Simulation summary

water-induced Si–Si bond scission in the SiH2(OH)-SiH(SiH3)2 cluster model of silicon in aqueous solution, in neat water with 3 additional explicit waters, direct route without adduct formation
functional: DLPNO-CCSD(T)/CBS//B3LYP-D4 plus ωB97M-V/SMD solvation
remark: this method missed its lab check
Gibbs energy change ΔG for forming the prereaction complex from the separated reactants at 25 °C: 16.2 kJ mol⁻¹
Gibbs free energy of TS1 (Si–O formation, Si–Si cleavage and H transfer) relative to the separated reactants at 25 °C: 95.1 kJ mol⁻¹
free energy at 25 °C of the bond-cleaved intermediate with a new group on the centre, relative to the isolated reactants: 70.8 kJ mol⁻¹
ΔG of TS2 vs. separated reactants (H transfer, 25 °C): 70.9 kJ mol⁻¹
Gibbs free energy of the product complex relative to the separated reactants at 25 °C: -74.6 kJ mol⁻¹

thermal ALD of MoSi2 on Si-terminated tetragonal MoSi2(112) from MoO2Cl2, then SiH3N(CH3)2, doses: 10 Pa for 2 s then 100 Pa for 10 s, with 5 s purges
functional: a mean-field microkinetic model on optB88-vdW//rev-vdW-DF2 (worse than guessing on published processes)
remark: this model missed its lab check; some by-products' volatility is assumed; saturation is unsure, as dense layers rebuild the surface; no growth of MoSi2, with solid SiO2 favoured; that may be false, as this functional puts deposition too far uphill; not yet steady
net GPC (Mo, 300 °C): 0.00 atoms/nm²
net GPC (Si, 300 °C): 0.00 atoms/nm²